Computed values

Task: estimate the HSE06 result for Ca$_2$AlGeAs(0 1 0) (space group #11) (16.9 Å thick film).
Answer: surface energy 0.85 J/m²

Q: What does r2SCAN give for TlInF$_3$(1 1 0) (space group #12) (12.5 Å thick film)?
A: The surface energy is 0.25 J/m².